DFT-PBEsol gives NbBaAs2 (R-3m) (remark: without LO-TO splitting) a highest Γ-point phonon frequency of 241 cm-1. HSE06+D3(BJ) predicts that C10H6O6 (C2/c) (at 4.5 GPa) (remark: without LO-TO splitting) has a highest Γ-point phonon frequency of 3367 cm-1. hybrid DFT (HSE06) predicts that MoNb4 (R-3m) (remark: without LO-TO splitting) has a highest Γ-point phonon frequency of 228 cm-1. CHGNet 0.3.0+D3(BJ) (machine-learned potential) predicts that C34H26 (P-1) (remark: without LO-TO splitting) has a highest Γ-point phonon frequency of 3210 cm-1. DFT-PBEsol gives MgBaS2 (Pmmn) (remark: without LO-TO splitting) a highest Γ-point phonon frequency of 359 cm-1. PET-OMAD-S (machine-learned potential) predicts that TiPt3Li2 (Cmmm) (remark: without LO-TO splitting) has a highest Γ-point phonon frequency of 466 cm-1. PET-OMat-S (machine-learned potential) predicts that Pt6TaTi5 (Cmmm) (remark: without LO-TO splitting) has a highest Γ-point phonon frequency of 267 cm-1. MACE-MPA-0 (machine-learned potential) gives MgY2O4 (Cmce) (remark: without LO-TO splitting) a highest Γ-point phonon frequency of 658 cm-1. MACE-MPA-0 (machine-learned potential) gives Mn6Bi2P (P-62m) (remark: without LO-TO splitting) a highest Γ-point phonon frequency of 413 cm-1. SG4 predicts that InScS2 (P-3m1) (remark: without LO-TO splitting) has a highest Γ-point phonon frequency of 319 cm-1. DFT-PBEsol gives BeO (P42/mnm) (-1% biaxial strain in the (001) plane) (remark: without LO-TO splitting) a highest Γ-point phonon frequency of 971 cm-1. In the lab, unstrained BeO (bromellite, P63mc) shows a highest zone-centre phonon of 1097 cm⁻¹ (Raman). DFT (LDA) predicts that BiIn4 (P-3m1) (remark: without LO-TO splitting) has a highest Γ-point phonon frequency of 119 cm-1. PET-MAD-S 1.6 (machine-learned potential) predicts that Zr2TiBi (Cmcm) (remark: doubtful: it relaxed to a cell whose proportions differ from the given one's by over 8%; without LO-TO splitting) has a highest Γ-point phonon frequency of 209 cm-1. DFT-PBEsol predicts that K3NbO4 (I-42m) (remark: without LO-TO splitting) has a highest Γ-point phonon frequency of 802 cm-1. DFT-PBEsol gives LiBrI6 (R-3m) (remark: without LO-TO splitting) a highest Γ-point phonon frequency of 198 cm-1. DFT-PBEsol predicts that Mg2Hg3S5 (I-4m2) (remark: without LO-TO splitting) has a highest Γ-point phonon frequency of 364 cm-1.